DFT results

strontium vanadium oxide Sr3V2O8 (space group C2, #5) by HSE06+BSE -> ground-state direct-exciton binding energy 1.908 eV, energy of the first bright exciton 3.875 eV, refractive index at 589 nm including excitonic effects 2.001